Within r²SCAN+rVV10//rev-vdW-DF2, CH$_{2}$CH$_{2}$OH on Ru(0001) precovered with C(CH2)3 (trimethylenemethane) at 2.9 per nm² (1.02 nm² cell, tmm: trimethylenemethane) (remark: the same calculation in rev-vdW-DF2 missed its lab check on clean surfaces) is found to have a reaction energy to form it from the gases CH$_{4}$, H$_{2}$O and H$_{2}$ of 2.12 eV and an adsorption energy difference from the bare surface (positive if weaker) of 0.95 eV. CH3CH(CH3)NC(C)NCH(CH3)CH3 adsorbed on Co/Si-terminated CoSi2(110) was studied in r²SCAN+rVV10//rev-vdW-DF2 (remark: the same calculation in rev-vdW-DF2 missed its lab check), where its reaction energy to form it from the gases CH$_{4}$, NH$_{3}$ and H$_{2}$ equals 6.85 eV. Within rev-vdW-DF2, SiH$_{3}$SiH$_{2}$ on the (321) surface of molybdenum precovered with 6.3 bromine atoms per nm² (cell cross-section 1.11 nm^2) (remark: this method missed its lab check on clean surfaces; the layer rearranges into a higher form than its reference, and a lower one may exist) is found to have a formation energy referenced to gas-phase SiH$_{4}$ and H$_{2}$ of -1.64 eV. Within HISS, Ga vacancy near the interface of coherently strained Al$_{0.5}$Ga$_{0.5}$N on GaN(0001) (3.5 Å into the Al0.5Ga0.5N from interface 2, the N face, (000-1), of GaN against Al0.5Ga0.5N, at a site bonded to 4 N, Fermi level at the VBM of GaN, against α-Ga) (remark: one site in one model; a broken-symmetry spin state; a hybrid's energy for a metal is a doubtful reference; not checked against measurements) is found to have a defect formation energy in charge state +1 of 6.85 eV. fluorine incorporated in place of oxygen in an amorphous In-Ga-O network (In-to-Ga ratio of 2 to 1) (O site with In nearest neighbors at 2.12, 2.15, 2.24 and 2.26 Å before doping, E$_{C}$ − E$_{F}$ = 0, energies referred to ½F$_{2}$ and ½O$_{2}$) was studied in HSE (remark: a learned potential made the glass; not checked against measurements; one site in one model; it settled at another place or with other bonds; includes a lasting rearrangement of the glass), where its formation energy in charge state +1 equals -1.66 eV. an Al vacancy near the interface of Si3N4 on the polar faces of Al0.25Ga0.75N (3.2 Å into the Al0.25Ga0.75N from interface 1, the metal face, (0001), of Al0.25Ga0.75N against Si3N4, at a site bonded to 4 N, Fermi level at the VBM of Al0.25Ga0.75N, against fcc Al) was studied in HSE (remark: one site in one model; the defect moves or rebonds away from this site; a hybrid's energy for a metal is a doubtful reference; not checked against measurements), where its defect formation energy in charge state -1 equals 10.77 eV and its defect formation energy in charge state -2 equals 12.60 eV. CNH adsorbed on Al-terminated Ni2Al3(10-11) was studied in rev-vdW-DF2 (remark: this method missed its lab check), where its reaction energy to form it from the gases CH$_{4}$, NH$_{3}$ and H$_{2}$ equals 1.41 eV. Within optB88-vdW//rev-vdW-DF2, H atom on the mixed Al/Co-terminated CoAl(110) surface bearing 3.3 PF$_{3}$/nm² (cell cross-section 0.91 nm^2) (remark: the same calculation in rev-vdW-DF2 missed its lab check on clean surfaces) is found to have an energy of formation from H$_{2}$(g) of -0.69 eV and an adsorption energy difference from the bare surface (positive if weaker) of -0.01 eV. In-on-Si substitutional defect near the amorphous SiO$_{2}$/amorphous InGaZnO$_{4}$ heterointerface (5.8 Å into the amorphous SiO2 from interface 2, at a site bonded to 4 O, Fermi level at the VBM of amorphous InGaZnO4, against tetragonal In and Si) was studied in r²SCAN (remark: one site in one model; not converged with the cell's size; not checked against measurements), where its defect formation energy in charge state +2 equals 5.96 eV and its defect formation energy in charge state +1 equals 6.39 eV. the O interstitial near the SiO$_{2}$/4H-SiC(11$\bar{2}$0) interface (7.4 Å into the 4H-SiC from interface 2, bonded to 1 C + 2 Si at charge +2, bonded to 4 Si at charge -2, Fermi level at the VBM of 4H-SiC, against O2 molecules) was studied in HISS (remark: one site in one model; not checked against measurements), where its defect formation energy in charge state +2 equals 0.52 eV, its defect formation energy in charge state +1 equals 0.27 eV, its defect formation energy in charge state 0 equals 0.91 eV and its defect formation energy in charge state -1 equals 4.95 eV. a V_O defect in the vicinity of the interface between a-Al$_{2}$O$_{3}$ and the (11$\bar{2}$0) surface of ZnO (5.6 Å into the ZnO from interface 2, at a site bonded to 4 Zn, Fermi level at the VBM of ZnO, against O2 molecules) was studied in HISS (remark: one site in one model; not checked against measurements), where its defect formation energy in charge state +2 equals -0.06 eV, its defect formation energy in charge state +1 equals 2.44 eV and its defect formation energy in charge state 0 equals 4.44 eV. SiH$_{3}$SiH$_{2}$ on Co/Si-terminated CoSi(100) with 8.5 preadsorbed Cl atoms/nm² (cell cross-section 1.17 nm^2) was studied in r²SCAN+rVV10//rev-vdW-DF2 (remark: the same calculation in rev-vdW-DF2 missed its lab check on clean surfaces; the surface itself rearranges; the layer rearranges into a higher form than its reference, and a lower one may exist; the slab's lower magnetic state isn't used), where its formation energy referenced to gas-phase SiH$_{4}$ and H$_{2}$ equals 0.32 eV and its adsorption energy difference from the bare surface (positive if weaker) equals 3.12 eV. Within RPBE//rev-vdW-DF2, CH$_{2}$OH on Rh(111) with 1.9 preadsorbed MeCp ligands per nm² (cell cross-section 1.57 nm^2) (remark: the same calculation in rev-vdW-DF2 missed its lab check on clean surfaces) is found to have a reaction energy to form it from the gases CH$_{4}$, H$_{2}$O and H$_{2}$ of 1.96 eV. Within r²SCAN, V_O near the a-HfO$_{2}$/a-In$_{2}$O$_{3}$ interface (2.0 Å from interface 1 in a-HfO$_{2}$, coordinated by 3 Hf and 1 In, E$_{F}$ at the a-In$_{2}$O$_{3}$ VBM, chemical potential referenced to O$_{2}$ molecules) (remark: one site in one model; a lower state of another sort isn't counted; not converged with the cell's size; a lower structure may be missing; not checked against measurements) is found to have a defect formation energy in charge state +2 of -0.02 eV. a Si vacancy near the interface of Al2O3 on Si(001) (0.4 Å into the Si from interface 2, the lower (001) face of Si against Al2O3, at a site bonded to 2 O + 2 Si, Fermi level at the VBM of Si, against Si) was studied in HISS (remark: one site in one model; includes a wider rearrangement of the stack; not converged with the cell's size; not checked against measurements), where its defect formation energy in charge state 0 equals 3.51 eV and its defect formation energy in charge state -1 equals 4.19 eV. Within r²SCAN+rVV10//rev-vdW-DF2, atomic Al adsorbed on Al/Rh-terminated RhAl(110) precovered with 5.9 Cl per nm² (cell cross-section 1.01 nm^2) (remark: the same calculation in rev-vdW-DF2 missed its lab check on clean surfaces; an adsorbed state may be short-lived) is found to have an E$_{form}$ relative to bulk Al of 0.12 eV and an adsorption energy difference from the bare surface (positive if weaker) of 0.68 eV. Within rev-vdW-DF2, COH on ZrSi$_{2}$(021) (axes c < a < b), Si termination (remark: this method missed its lab check) is found to have a reaction energy to form it from the gases CH$_{4}$, H$_{2}$O and H$_{2}$ of 1.92 eV. Within optB88-vdW//rev-vdW-DF2, AlH(CH$_{3}$)/RuAl(100) (Al termination, CH$_{3}$ precoverage 6.5 nm⁻²) (cell cross-section 1.07 nm^2) (remark: the same calculation in rev-vdW-DF2 missed its lab check on clean surfaces) is found to have a reaction energy for formation from Al(s) and CH$_{4}$(g) of 0.38 eV and an adsorption energy difference from the bare surface (positive if weaker) of 0.33 eV. Within optB88-vdW//rev-vdW-DF2, CH adsorbed on Si-terminated Mo$_{3}$Si(110) precovered with 11.1 C per nm² (cell cross-section 1.35 nm^2) (remark: the same calculation in rev-vdW-DF2 missed its lab check on clean surfaces; the surface itself rearranges; the layer rearranges into a lower form than its reference; an adsorbed state may be short-lived; may include a further rebuilding of the surface) is found to have a formation energy referenced to gas-phase CH$_{4}$ and H$_{2}$ of 1.09 eV and an adsorption energy difference from the bare surface (positive if weaker) of -0.23 eV. CHCHCHC on the (111) surface of iridium precovered with 5.8 oxygen atoms per nm² (cell cross-section 1.03 nm^2) was studied in RPBE//rev-vdW-DF2 (remark: the same calculation in rev-vdW-DF2 missed its lab check on clean surfaces), where its formation energy referenced to gas-phase CH$_{4}$ and H$_{2}$ equals 5.68 eV and its adsorption energy difference from the bare surface (positive if weaker) equals 0.64 eV. oxygen vacancy in amorphous indium–gallium oxide (In:Ga atomic ratio 1:1) (averaged over 5 sites whose O site has 3 In and 1 Ga neighbours, Fermi energy at the CBM, μ taken from ½O$_{2}$) was studied in HSE (remark: a learned potential made the glass; not checked against measurements), where its formation energy in charge state +2 equals 3.16 eV. Within r²SCAN+rVV10//rev-vdW-DF2, NiCpN adsorbed on Al-terminated NiAl(100) (remark: the same calculation in rev-vdW-DF2 missed its lab check) is found to have a formation energy ΔE$_{f}$ with respect to solid nickel and gaseous CH$_{4}$, NH$_{3}$ and H$_{2}$ of 4.96 eV. Within optB88-vdW//rev-vdW-DF2, HfCp(NH)Cl adsorbed on Hf/N-terminated HfN(100) (remark: the same calculation in rev-vdW-DF2 missed its lab check) is found to have a formation energy with Hf(s), CH$_{4}$(g), HCl(g), NH$_{3}$(g) and H$_{2}$(g) as reference species of -0.13 eV. Within HSE, oxygen interstitial near the interface between monoclinic ZrO$_{2}$(001) and amorphous SiO$_{2}$ (3.6 Å into the monoclinic ZrO2 from interface 1, bonded to 1 O + 3 Zr at charge +2, bonded to 3 Zr at charge -2, Fermi level at the VBM of monoclinic ZrO2, against O2 molecules) (remark: one site in one model; includes a wider rearrangement of the stack; the defect moves or rebonds away from this site; its depth differs with its charge; not checked against measurements) is found to have a defect formation energy in charge state -2 of 5.05 eV.